Computed values

| crystal | space group | case | functional | remark | result |
|---|---|---|---|---|---|
| MgCdZn2O4 | I-42m | neutral Zn vacancy, Zn-rich | r²SCAN+rVV10 | - | E_form 6.60 eV |
| Ge1 Ni1 O2 | P1 | - | r²SCAN+U (on a learned potential's structures, which DFT didn't relax again where its forces were small, with any size correction from that potential's own relaxations) | here with no correction for the supercell's size | migration energy for vacancy-mediated O diffusion along the most favorable pathway 1.70 eV |
| γ-C2S | Pnma | Ge at an interstitial site (Ge_{i}) | r²SCAN | - | interstitial germanium binding energy -5.03 eV; relaxation volume of one Ge interstitial 16.5 Å³; change in total cell magnetisation on addition of one germanium atom 0.00 μ_B |
| Mg1 Sb2 Te4 | R-3m | neutral Sb-site vacancy (VSb) | r²SCAN+rVV10 | - | change in net spin moment caused by a single vacancy 0.00 μ_B |
| Ir4 Mg3 U1 | P4/mmm | - | r²SCAN | - | mass per unit volume 13.95 g/cc; energy above the convex hull of competing phases -22 meV atom⁻¹; cohesive energy 5.42 eV/atom; N(EF) 0.35 per eV per atom |
| Hf1 N6 Ti5 | C2/m | - | r²SCAN | - | elongation of the equilibrium crystal habit 1; flatness of the crystal's equilibrium form 1.001; surface area fraction of the dominant form on the equilibrium crystal shape 67 %; mean surface energy of the equilibrium morphology 1.50 J m-2; 5 nm particle formation energy -1.779 eV/atom; degree of sphericity of the equilibrium crystal habit 0.81 |
| Ca2NBr | R-3m | (10-17) surface | r²SCAN | - | surface formation energy 0.56 J m-2 |
| Ge7 Sn1 Te8 | R3m | - | r²SCAN+rVV10 | - | bulk modulus B0 36 GPa |
| orthorhombic Pt3Si | - | (110) surface | r²SCAN | - | WF 5.37 eV |
| WMo3 | Fm-3m | interstitial Cr | r²SCAN | - | relaxation volume of one Cr interstitial 18.9 Å³; change in total cell magnetisation on addition of one chromium atom 0.00 μ_B |
| C1 Hf4 N1 Sn2 | P-3m1 | - | r²SCAN | - | calculated VBM–CBM gap 0.00 eV |
| Ga2 Se1 Si1 | I-42d | - | G0W0@r²SCAN (with r²SCAN's spin-orbit coupling added) | - | smallest direct bandgap in single-shot GW (G₀W₀) with spin–orbit effects 1.94 eV; calculated minimum direct gap minus fundamental gap from G0W0 with spin-orbit coupling 0.11 eV |
| BaCaNi | P21/m | - | r²SCAN+rVV10 | - | volume 34.5 Å3/atom |
| Al4 Co5 Ge1 | P4/mmm | - | r²SCAN | the magnetic order is undecided | net magnetic moment μ 0.00 Bohr magnetons per atom |
| thoreaulite (SnTa2O6) | - | - | HSE06 | - | calculated min. direct gap 3.09 eV; calculated Eg^SOC 3.03 eV |
| Fe1 Ni1 Pt2 | P4/mmm | - | r²SCAN, with faces that a learned potential relaxed and DFT didn't | - | E_form of a 5 nm particle from MLFF-relaxed slabs not re-relaxed in DFT -0.043 eV/atom |
| As3 Be2 P1 Sn2 | C2 | element: Sn | r²SCAN, calibrated | - | tin-119 chemical isomer shift 1.76 mm/s |
| Bi2 S2 Te1 | R3m | - | r²SCAN+D4 | - | heat of formation -0.38 eV/atom |
| Au1 O6 Sc3 | P-1 | - | HSE06 | - | calculated VBM–CBM gap 3.49 eV |
| Ba2 Se4 Si1 | P21/m | - | r²SCAN | - | bulk modulus B0 28 GPa |
| Bi2 O8 Ra3 | R-3m | (10-11) surface | r²SCAN | - | surface formation energy 0.55 J m-2 |
| Nb3 S4 | P63/m | - | r²SCAN | - | volume 19.5 Å3/atom |
| Hf1 N4 Sc5 | C2/m | - | r²SCAN | - | mass per unit volume 5.46 g/cc; energy above the convex hull of competing phases 55 meV atom⁻¹; cohesive energy 6.27 eV/atom; N(EF) 0.33 per eV per atom |
| wolframite-type scandium niobate | - | - | DD-RSH-CAM with spin-orbit coupling | - | calculated smallest vertical gap relative to the band gap Eg, both from DD-RSH-CAM 0.04 eV |
| NiAg40Au15 | P1 | - | r²SCAN | - | shear modulus 29 GPa; Young's modulus 82 GPa |
| B2 Fe1 V2 | P4/mbm | dilute Zr dopant | r²SCAN | - | enthalpy of solution of Zr 0.44 eV; ΔH_sol(Zr) at saturation 1.70 eV; ΔV per Zr atom 8.9 Å³ |
| Er4SiSe3 | I4/mmm | - | r²SCAN+rVV10 | - | shear modulus 56 GPa; Young's modulus 138 GPa |
| Ga2SiTe | I-42d | (101) surface | r²SCAN+rVV10 | - | electron affinity Eea calculated with a semilocal XC functional 3.70 eV; semilocal ionization energy 4.71 eV |
| defect chalcopyrite Hg2SnSe4 | I-4 | - | HSE06 | - | heat of formation -0.35 eV/atom |
| C3 Nb4 Sn1 | P63/mmc | - | r²SCAN | - | volume 13.5 Å3/atom |
| As1 Ge1 P1 Zn1 | I212121 | - | r²SCAN | - | heat of formation -0.25 eV/atom |
| La1 Pd2 Sb2 | P4/nmm | (103) surface | r²SCAN+rVV10 | - | surface formation energy 1.05 J m-2 |